DFT results

orthorhombic Hf2ScCsO6 in Amm2, #38 / LAK (remark: doubtful: it includes the strain energy of another functional's geometry) / formation enthalpy -3.39 eV/atom
CoNi3Mn4O12 in C2/m / PBE+U / formation enthalpy -1.45 eV/atom
orthorhombic Ta10Ge3Si3 in Fmm2, #42 / GGA-PBE / formation enthalpy -0.46 eV/atom
ZnGeN2 in P3m1 / vdW-DF-cx / formation enthalpy -0.26 eV/atom
orthorhombic NbTaO5 in Pmn21, #31 / PW91 (remark: doubtful: it includes the strain energy of another functional's geometry) / formation enthalpy -2.82 eV/atom
orthorhombic WTaGe4 in Cmmm, #65 / GGA-PBE / formation enthalpy -0.05 eV/atom
Ga4AlSb5 in R3m / optB88-vdW / formation enthalpy -0.19 eV/atom
monoclinic PtNbSe4 in P2/m, #10 / LDA (remark: doubtful: it includes the strain energy of another functional's geometry) / formation enthalpy -0.46 eV/atom
monoclinic Ni3PdSi4 in Pm, #6 / GGA-PBE / formation enthalpy -0.49 eV/atom
tetragonal V2CaSrO6 in P4/mmm, #123 / GGA-PBE / formation enthalpy -2.75 eV/atom
Ti3Co3Ge2Si in P-6 / revTPSS (remark: doubtful: it includes the strain energy of another functional's geometry) / formation enthalpy -0.74 eV/atom
hexagonal OsTiP in P-62m, #189 / GGA-PBEsol / formation enthalpy -0.91 eV/atom